{"formula": "monoclinic In2SiGeO7", "sg": "#8", "xc": "DFT (PBEsol)", "remark": "doubtful: it includes the strain energy of another functional's geometry", "energy relative to the composition-weighted average of In2Ge2O7 and In2Si2O7 in their C2/m forms [meV per atom]": 4.177}
{"formula": "rhombohedral Co3PdGeSi3", "sg": "#146", "xc": "DFT (PBEsol)", "density of states within about 0.4 eV of the Fermi energy [states/eV per atom]": 0.373}